| Compound | Symmetry | Functional | Remark | Result |
|---|---|---|---|---|
| SnGePb10 | P3m1 | LDA | doubtful: it includes the strain energy of another functional's geometry | E_form 0.28 eV per atom |
| Tl2ScYSe4 | P2/m, No. 10 | WC | doubtful: it includes the strain energy of another functional's geometry | E_form -1.30 eV per atom |
| Au4SrAs2 | R-3m | GGA-PBEsol | - | volume 20.3 A^3/atom |
| BiCu2LaO2S2 | Cmm2, No. 35 | GGA-PBEsol | - | volume 16.0 A^3/atom |